At the ωB97M-V//ωB97X-D3(BJ) level, the gas-phase dissociative electron attachment e⁻ + SnEt → Sn⁻ + C2H5 (remark: not checked against measurements) shows a thermochemical threshold energy at 0 K of 0.93 eV.